First-principles data

InGaZnO4 (No. 10), Si substitutional on Ga complexed with an O self-interstitial, Ga and Zn ordered in rows, charge +1, on the O site with 1 Ga at 1.94 Å and 3 In at 2.21 to 2.23 Å, atom: Zn with 5 O at 1.94 to 2.41 Å, 3.1 Å from the defect by r2SCAN ΔSCF (remark: such values missed their lab check, which had only other elements) → Zn 2p core-level binding energy shift from the defect-free crystal 0.51 eV, initial-state component of the zinc 2p XPS chemical shift, referenced to the defect-free host 0.51 eV, core-hole screening component of the zinc 2p XPS chemical shift vs. the defect-free crystal 0.00 eV
acetylacetone (enol) adsorbed on β-Si3N4(0001) with 6.0 NH2 and 6.0 NH per nm², coverage 0.67 per nm², reacted: split into C5H7O2 (unbound) and H (on N), 1 O-H bond opened by ωB97M-V//r2SCAN+rVV10 (remark: not checked against measurements; other products may be lower) → reactive adsorption energy from the gas (negative if exothermic) -0.54 eV
gaseous WH2F3, name: trifluorodihydridotungsten by PBE0-D3(BJ)//ωB97X-D3(BJ) (remark: not checked against measurements; a ground state's spin is unsure) → adiabatic electron affinity 2.05 eV, vertical detachment energy of the anion 2.45 eV
the reaction ScCp2Cl(g) + 4 AlH3(N(CH3)3)(g) → Al3Sc(s) + AlCl(g) + 2 CpH(g) + 4 N(CH3)3(g) + 5 H2(g) by rev-vdW-DF2 (remark: this method missed its lab check, putting depositions too far uphill) → reaction energy (electronic) 2.90 eV, reaction free energy at 200 °C with each gas at 1 bar -1.51 eV, reaction free energy at 300 °C with each gas at 1 bar -2.38 eV, reaction free energy at 400 °C with each gas at 1 bar -3.26 eV
hydroxylated α-cristobalite SiO2(101) (4.9 OH/nm², single silanols), etch step (*O)2Si(OH)2 + HF(g) → (*O)SiF(OH)2 + *OH (HF breaking the Si-O back bond; once the site has reacted with 1 H2O), 1.63 nm² slab model by r2SCAN+rVV10 → Si-F distance at the transition state (a bond that the reaction forms) 1.93 Å, O-H distance at the transition state (a bond that the reaction forms) 1.13 Å, scissile F–H bond length in the transition structure 1.24 Å, scissile Si–O bond length in the transition structure 1.79 Å, lower limit on the imaginary-mode frequency νi at the saddle point 523 cm-1
initially clean α-Al2O3(0001) surface after adsorption of 10.2 HF molecules per nm², A = 1.37 nm² per surface cell by r2SCAN+rVV10 (remark: a rebuilt layer, which a real surface needn't reach) → mean net atomic charge (Bader) before modification, surface Al that gains 1 added F neighbors 2.59 e, mean Bader charge of surface Al bonded to 1 added F, after modification 2.60 e, average initial length of the Al–O back bonds left unbroken by the modification, for surface Al atoms that bond to 1 added F 1.882 Å, mean Al–O back-bond length after modification, intact back bonds of surface Al bonded to 1 added F 1.886 Å
In-Ga-O in the amorphous phase (In:Ga at. ratio 1:2), O atom (bonded to 2 In and 2 Ga; 2.97 Å from the defect) at an O vacancy holding one H (charge +1; as H on metal; the missing O was bonded to 1 In and 3 Ga; nearest metals Ga at 2.1 Å, Ga at 2.1 Å, In at 2.2 Å, Ga at 2.4 Å and Ga at 3.2 Å) by DFT-r2SCAN (remark: such values missed their lab check; a learned potential made the glass) → ¹⁷O quadrupolar coupling constant C_Q 3.77 MHz, ηQ 0.54
hydroxylated hexagonal La2O3(0001), with 10.0 OH per nm², reaction O-H* + AlMe2Cl → O-AlMeCl* + CH4 (first ligand exchange), 1.20 nm² cell by HSE06-D3(BJ)//r2SCAN+rVV10 (remark: not checked against measurements) → ΔE_ads before reaction (negative if bound) -3.02 eV, E_rxn (separated products vs. separated reactants) -3.84 eV, reaction energy ΔE, separated reactants → adsorbed products (before desorption) -4.08 eV, desorption energy of the gaseous product 0.24 eV
amorphous multicomponent oxide with In, Ga and Zn cations in a mole ratio of 1:4:1, 14 O atoms (those within 4 Å of the defect) at interstitial H (charge -1; as H on metal; nearest metals In at 1.9 Å, In at 2.0 Å, Zn at 2.8 Å, In at 2.9 Å and Ga at 3.2 Å) by DFT-r2SCAN (remark: not checked against measurements; a learned potential made the glass; usually not the lowest form at this charge; without the cell's charged background, about 0.2 eV higher per unit of positive charge) → average initial-state O 1s BE shift vs. the same atoms in the defect-free cell -0.26 eV
cation-codoped polar orthorhombic ZrO2 containing Mg (3.12% of cation sites) and Mo (3.12% of cation sites), zero external stress, one Zr30MgMoO64 SQS supercell, one domain, index 1 for the long axis and 3 for the polar axis, pointing along P relative to fluorite by DFT-r2SCAN (remark: not checked against measurements) → piezoelectric tensor element e33 -2.05 C/m2, piezoelectric tensor element e31 -3.28 C/m2, piezoelectric tensor element e32 -2.48 C/m2, piezoelectric tensor element e15 -0.46 C/m2, piezoelectric tensor element e24 0.70 C/m2
SiF3CH3(ads) → CH3(ads) + SiF3(ads) on Ir(111) by RPBE//rev-vdW-DF2 (remark: not checked against measurements) → reaction energy with each species adsorbed separately -0.34 eV
B-substituted wurtzite AlN (25% cation-site substitution), 0 GPa, Al36B12N48 quasirandom supercell, single configuration by r2SCAN+rVV10 → open-circuit longitudinal sound velocity along the c axis 11.17 km/s
isolated neutral Hg–Bi atom pair, lowest state found, V(r)/(Z_1Z_2e²/4πε_0r) by scalar-relativistic r2SCAN (remark: not checked against measurements) → screening function at an interatomic distance of 0.45 Å 0.0401, screening function at an interatomic distance of 0.5 Å 0.0312, screening function at an interatomic distance of 0.6 Å 0.0201, screening function at an interatomic distance of 0.7 Å 0.0135, screening function at an interatomic distance of 0.8 Å 0.00919, screening function at an interatomic distance of 0.9 Å 0.00638
PCl3 adsorbed on amorphous HfO2 with 6.7 OH per nm², coverage 0.84 per nm², intact by HSE06-D3//r2SCAN+rVV10 (remark: not checked against measurements; one small patch, and a learned potential made the glass) → energy of adsorption, negative when adsorption is favorable -0.97 eV
YNi2P2 (No. 139), DFT-r2SCAN optimised crystal structure by DFT-PBEsol → G/A (ballistic) across (001) 0.533 ×10¹⁵ S/m², G/A (ballistic) across (100) 0.460 ×10¹⁵ S/m², G/A (ballistic) across (110) 0.456 ×10¹⁵ S/m², G/A (ballistic) across (101) 0.484 ×10¹⁵ S/m², G/A (ballistic) across (111) 0.469 ×10¹⁵ S/m²
HfSiO4 (No. 141), F substitutional on O, charge 0, spin 1/2, about Cs symmetry, nucleus: Si with 4 O at 1.64 to 1.66 Å and 1 Si at 2.66 Å, 2.66 Å from the atom with the most spin by PBEsol on HSE06 geometries (remark: this charge is never the stable one) → integrated spin magnetization in the atom's Voronoi volume 0.094 electrons